Computed values

- monoclinic CF7N (Cm): r2SCAN+rVV10 formation energy -1.38 eV atom⁻¹
- orthorhombic Ag2O3 (Fdd2): r2SCAN+U formation energy -0.13 eV atom⁻¹ [experiment: formation enthalpy = 34 kJ/mol]
- rhombohedral C3OTi4 (R-3m): r2SCAN meta-GGA formation energy -1.48 eV atom⁻¹
- GaAl4As5 (Cmc21): r2SCAN+rVV10 formation energy -0.56 eV atom⁻¹
- monoclinic LiO8Ta3 (C2/c): r2SCAN meta-GGA formation energy -3.04 eV atom⁻¹
- orthorhombic GeO4Pt (Fdd2): r2SCAN meta-GGA formation energy -1.22 eV atom⁻¹
- CaY3Te3I2 (P3m1): r2SCAN+rVV10 formation energy -1.63 eV atom⁻¹
- orthorhombic Al20P15Si4 (Pmma): r2SCAN meta-GGA formation energy -0.54 eV atom⁻¹
- triclinic F6NOP (P1): r2SCAN+rVV10 formation energy -2.14 eV atom⁻¹
- rhombohedral Co3Cu4GaO8 (R-3m): r2SCAN+U formation energy -1.19 eV atom⁻¹
- rhombohedral CLu2Sn (R-3m): DFT (PBEsol) formation energy -0.64 eV atom⁻¹
- triclinic BrF5Sr (P-1): PBE0 formation energy -2.23 eV atom⁻¹
- orthorhombic AgAl2InLi2Pd2Ti3 (Imm2): B3LYP formation energy -0.48 eV atom⁻¹
- tetragonal Bi2TaTi (P4mm): r2SCAN+D4 formation energy -0.09 eV atom⁻¹
- orthorhombic Ba2CuMoO6 (Cmc21): r2SCAN+U formation energy -2.35 eV atom⁻¹
- orthorhombic CuHgZn (Imma): r2SCAN+rVV10 formation energy 0.03 eV atom⁻¹
- HfTaC2 (Fd-3m): r2SCAN meta-GGA formation energy -0.93 eV atom⁻¹
- triclinic MnP5Si (P1): DFT (PBEsol) formation energy -0.35 eV atom⁻¹
- rhombohedral Fe4Si2TiV (R-3m): r2SCAN meta-GGA formation energy -0.42 eV atom⁻¹
- hexagonal N2OsTc3 (P63/mmc): r2SCAN meta-GGA formation energy -0.12 eV atom⁻¹
- rhombohedral Be3Pd4Si (R3): r2SCAN meta-GGA formation energy -0.50 eV atom⁻¹
- orthorhombic Se4Zr3 (Cmmm): r2SCAN+rVV10 formation energy -1.51 eV atom⁻¹
- triclinic FeMgO7P2 (P-1): r2SCAN+U formation energy -2.55 eV atom⁻¹
- NaMg6GaS8 (Fm-3m): r2SCANh formation energy -1.53 eV atom⁻¹
- rhombohedral AlO3Rh (R-3): r2SCAN meta-GGA formation energy -2.02 eV atom⁻¹
- wurtzite GaAs (P63mc): r2SCAN+rVV10 formation energy -0.43 eV atom⁻¹ [experiment: GaAs (cubic, F-43m): formation enthalpy = -72 kJ/mol]
- WC-type NNb: r2SCAN meta-GGA formation energy -1.34 eV atom⁻¹ [experiment: NNb (phase not stated): formation enthalpy = -235.1 kJ/mol (298 K)]
- trigonal CuPt2Sn2 (P-3m1): r2SCAN+rVV10 formation energy -0.38 eV atom⁻¹
- trigonal BiCsSn (P3m1): r2SCAN+rVV10 formation energy -0.38 eV atom⁻¹
- hexagonal La5O13Si3 (P63/m): r2SCAN meta-GGA formation energy -3.50 eV atom⁻¹
- orthorhombic CsCuS2 (Cmcm): r2SCAN meta-GGA formation energy -0.71 eV atom⁻¹
- hexagonal Mo3N2 (P63/mmc): r2SCAN meta-GGA formation energy -0.34 eV atom⁻¹